(0001) face of β-Si3N4 bearing 6.0 NH2 and 6.0 NH per 100 Å², reaction N-H* + Sn(tBu)(NMe2)3 → N-Sn(tBu)(NMe2)2* + HNMe2 (first ligand exchange), cell area 1.50 nm² by rev-vdW-DF2//r2SCAN+rVV10 (remark: not checked against measurements) => adsorption energy E_ads of the reactant (negative = exothermic) -0.92 eV, reaction energy after byproduct desorption, relative to the separated reactants -0.58 eV, E(adsorbed products before desorption) − E(separated reactants) 0.15 eV
an O vacancy with added NH near the interface of amorphous Al2O3 on amorphous SiO2, 1.2 Å into the amorphous Al2O3 from interface 1 by HISS (remark: one site in one model; the glass itself may hold the carrier; the passivant doesn't stay bonded at the defect; the defect moves or rebonds away from this site; an unsure charge correction; the same calculation in HSE06 missed its lab check) => (+6/+4) charge transition level above the a-Al2O3 VBM 0.55 eV
aqueous [Ba(HO2)(H2O)8]⁺, capped square antiprismatic, singlet, ligand bound by 1 OH, protonated at coordinated O; ligand, in any protonation state: peroxide by ωB97M-V/SMD//B3LYP-D4 with 12 explicit outer waters => total IAO charge of the explicit outer hydration shell 0.21 e
otherwise clean Si0.5Ge0.5(001)-2×1, strained to the lattice of Si (−2.0%), reaction CH2* → CH* + H* (decomposition of an adsorbed fragment; the group's H moves to a surface Ge atom that is bonded to its site) bridging neighbouring atoms of two dimers in one row (Si and Si), 2.36 nm² cell by transition-state theory on rev-vdW-DF2//r2SCAN+rVV10 (remark: r2SCAN+rVV10 missed its lab check on barriers; a state with two lone dangling bonds may have a lower, spin-polarized form; one random arrangement of the alloy; other bonds change too; the path was followed in a higher electronic state) => lg(k/s⁻¹) at 400 °C 0.1, lg(k/s⁻¹) at 600 °C 3.2, lg(k/s⁻¹) at 800 °C 5.2, lg(k/s⁻¹) at 1000 °C 6.5
MIM capacitor with TiN(001) electrodes, amorphous HfO2 and amorphous SiO2 dielectrics and 1.7 added O per nm², added Cl atom (bonded to 2 Hf at 2.35 to 2.51 Å and 1 Ti at 2.69 Å; 2.4 Å into the amorphous HfO2 from the electrode's outer plane) at Cl on O's site (2.4 Å into the amorphous HfO2 from the electrode's outer plane) in a stack by LAK ΔSCF on r2SCAN geometries (remark: atoms' shifts narrowly missed their lab check; one small model of the interface; the stack has a lower, rebuilt form; includes a wider rearrangement of the stack; the oxide's binding energies are probably too high) => Cl 2p3/2 core-electron binding energy (CEBE) from the Fermi level, with one-line calibration to experiment 200.76 eV
gas-phase dissociation Ru(allyl)I(CO) → RuI(CO) + allyl by CCSD(T)//ωB97X-D3(BJ) (remark: not checked against measurements; a large triples correction; a ground state's spin is unsure) => BDE(0 K) 3.53 eV
RuH2(PF3)4* → RuH(PF3)4* + H* elementary reaction on Al-terminated RuAl ((100) facet) with an H precoverage of 13.6 per nm², supercell area of 1.61 nm² by harmonic transition-state theory on rev-vdW-DF2 (remark: this method missed its lab check on clean surfaces' barriers; an adsorbed state may be short-lived; it may split as it lands; only an estimate, as no saddle converged; may be too fast, as any rise to the separated fragments isn't counted) => log10 of the rate constant of the forward reaction in s⁻¹ at 200 °C 12.3, log10 of the rate constant of the forward reaction in s⁻¹ at 300 °C 12.3, log10 of the rate constant of the forward reaction in s⁻¹ at 400 °C 12.4
amorphous oxide with a metal composition of In:Ga:Zn = 3:1:1, O atom (bonded to 3 In; 2.96 Å from the defect) at interstitial H (charge -1; as H on metal; nearest metals In at 1.8 Å, In at 2.0 Å, Ga at 3.2 Å, Zn at 3.3 Å and Ga at 3.5 Å) by r²SCAN (remark: not checked against measurements; a learned potential made the glass; usually not the lowest form at this charge; without the cell's charged background, about 0.2 eV higher per unit of positive charge; with the core hole its sign may differ) => O 1s XPS binding energy shift (initial-state approximation) referenced to the mean of all O sites in the defect-free film -0.19 eV, initial-state contribution to the O 1s binding energy shift, referenced to the same atom with no defect present -0.04 eV
gas-phase ion-pair formation e⁻ + TiH(vinyl)3 → TiH(vinyl)2⁺ + C2H3⁻ + e⁻ by PBE0-D3(BJ)//ωB97X-D3(BJ) (remark: not checked against measurements) => E_th (thermochemical, 0 K) 9.03 eV
alpha-GaN, vacancy–Mn defect pair (V_Ga–Mn_Ga), charge -2, spin 3/2, about Cs symmetry, nucleus: Ga with 4 N at 1.94 to 1.95 Å, 3.2 Å from the atom with the most spin, mean of 2 alike, the higher in isotropic coupling's size of 2 such by r2SCAN on HSE06 geometries (remark: may be spin-contaminated) => C_Q(⁶⁹Ga) -3.84 MHz, Voronoi spin population of the atom 0.013 electrons
(001)-oriented polar orthorhombic HfO2 (space group Pca2_1) between short-circuited titanium-terminated TiN(111) electrodes, 8 cation planes thick, rock-salt TiN strained to fit the film, abrupt single-domain model, polarization counted from cubic fluorite, with 1/2 O added and 1/2 H added for each outermost cation at its top interface by spin-polarized r2SCAN+rVV10 on geometries relaxed without spin (remark: not checked against measurements) => [E(P↑) − E(P↓)]/A -0.32 J/m^2
AlSb (F-43m) with Te on 1.56% of the Sb sites (2.7×10²⁰ cm⁻³), periodic array of neutral dopants, at the undoped r2SCAN+rVV10 lattice, no spin-orbit coupling by r²SCAN (remark: the same calculation in HSE06 missed its lab check) => rigid-band electron optical effective mass of the undoped host at equal carrier density 0.390 m₀, unscreened plasma energy of the undoped host in the rigid-band approximation at the same electron concentration 0.972 eV